DFT results

Calculations on a (112̄0)-oriented Al₃PAs₂ surface in No. 156 (7.9 Å thick film) with r²SCAN yield an ionization potential of 5.78 eV.
Calculations on a (112̄0)-oriented MgCdS₂ surface in No. 156 (4.0 Å thick film) with r2SCAN+D4 yield an ionization potential of 6.72 eV.
Calculations on the (001) surface of LiF in Fm-3m (9.8 Å film) with LDA yield an ionization potential of 8.04 eV. When LiF (Fm-3m) is measured, the ionisation energy is 12 eV (photoemission threshold, Eg + Ea).
Calculations on a 2D sheet of Re₃Se₄Cl in No. 2 (1 monolayer) with r2SCAN+rVV10 yield an ionization potential of 6.61 eV.
With HSEsol, we obtain for the (11-20) surface of In2GaSbAs2 in P3m1 (6.6 Å film) an ionization potential of 5.28 eV.
Calculations on a (010)-oriented InGaN₂ surface in No. 8 (5.0 Å thick film) with LDA yield an ionization potential of 5.69 eV.
With r2SCAN+rVV10, we obtain for a 2D sheet of Ti₃SnS₈ in No. 164 (1 monolayer) an ionization potential of 6.35 eV.
Calculations on a sheet of GeAsSe in Pnna (2 layers) with HSE06 yield an ionization potential of 6.14 eV.
With PBE, we obtain for the (10-10) surface of wurtzite MgO in P63mc (11.4 Å film) an ionization potential of 5.22 eV. Experimentally, MgO (Fm-3m) has an ionisation energy of 6.7 eV (MIES).
With HSE06@PBE, we obtain for the (110) surface of Ba3ZnP2S in P4/mmm (16.5 Å film) an ionization potential of 3.81 eV.
With LDA, we obtain for a (112̄0)-oriented Cd₂SSe surface in No. 160 (8.6 Å thick film) an ionization potential of 6.06 eV.
With PBE, we obtain for a (010)-oriented SnSiO₄ surface in No. 65 (13.0 Å thick film) an ionization potential of 7.26 eV.
With HSE06@PBE, we obtain for a (001)-oriented Mg₂ZnO₃ surface in No. 71 (4.5 Å thick film) an ionization potential of 5.29 eV.
With PBE+D3(BJ), we obtain for a (0001)-oriented rhombohedral diindium trioxide surface (9.7 Å thick film) an ionization potential of 6.50 eV. Measurements on In2O3 (Ia-3) find an ionisation energy of 8.15 eV.
With LDA, we obtain for a 2D sheet of Pb₂SnO₃ in No. 11 (1 monolayer) an ionization potential of 4.51 eV.
With SCAN, we obtain for the (0001) facet of Li₃Bi (trilithium bismuthide) in No. 194 (16.9 Å thick film) an ionization potential of 3.07 eV. Experimentally, Li3Bi (Fm-3m) has an ionisation energy of 3.6 eV (photoemissive threshold).